When PbGeSTe (Pmmn) is calculated with DFT (PBE) (remark: doubtful), the directionally averaged hole effective mass (harmonic mean) is 0.100 mₑ.